Simulation summary

Formula & Space group & Theory & Enthalpy of mixing ΔH_mix from the R3 end members InGa₃O₆ and InAl₃O₆ [meV atom⁻¹] \\
\hline
InAl2GaO6 & R3 & DFT (LDA) & -1.811 \\